First-principles data

cubic BAs (space group F-43m), Er on B's site by r²SCAN -> nearest-neighbour Er–As distance, charge state +2 2.46 Å, magnitude of the Er displacement from its lattice site for defect charge +2 0.90 Å, nearest-neighbour Er–As distance, charge state +1 2.49 Å, magnitude of the Er displacement from its lattice site for defect charge +1 0.87 Å, nearest-neighbour Er–As distance, charge state 0 2.43 Å, magnitude of the Er displacement from its lattice site for defect charge 0 1.08 Å